Computed values

1. an intermediate of the gas-phase ligand exchange MnCp2 + AlCl3 → MnCpCl + AlCpCl2, sextet, with both the old and the new bonds: ωB97X-D3(BJ) length of the extra manganese-chlorine bond connecting the two reaction partners 2.61 Å, Mn-Cl Mayer bond order (extra bond between the reactants) 0.37, total Hirshfeld charge of the reactant 1 fragment 0.11 e, net spin population on the first reactant fragment 4.84